Q: What does DFT (r2SCAN) give for tetragonal BaTiO3 (P4mm)?
A: The calculated minimum direct band gap is 2.70 eV.
In the lab, it shows a smallest direct gap of 3.05 eV (298 K, optical absorption).

Q: What does hybrid DFT (HSE06) give for SrMg<sub>2</sub>F<sub>6</sub> (Fm-3m)?
A: The calculated minimum direct band gap is 9.25 eV and the mass per unit volume is 3.47 g/cm3.